First-principles data

* CCO/Ru(0001): r2SCAN+rVV10//rev-vdW-DF2 (remark: the same calculation in rev-vdW-DF2 missed its lab check) formation energy referenced to gas-phase CH4, H2O and H2 2.79 eV